Calculated properties

| crystal | system | functional | remark | activation energy with respect to the adsorbed reactant [eV] | ETS relative to separated reactants [eV] | reverse barrier height with respect to an intermediate [eV] | overall barrier height, largest energy difference between any state and a later, higher one, counting desorption [eV] |
|---|---|---|---|---|---|---|---|
| low-cristobalite SiO2(101) with 4.9 single silanol groups per square nanometre | reaction O-Sb(NMe2)2* + H → O-Sb(NMe2)(NMeCH2)* + H2 (hydrogen abstraction by a radical; following O-H* + Sb(NMe2)3 → O-Sb(NMe2)2* + HNMe2; the grafted Sb is bonded to one O of the surface), 1.63 nm² supercell | HSE06-D3(BJ)//r2SCAN+rVV10 | not checked against measurements | 0.03 | 0.09 | 0.61 | 0.09 |